Within r2SCAN, monoclinic Cu2AuZnAl (P21/m) is found to have a DOS at EF of 0.30 per eV per atom.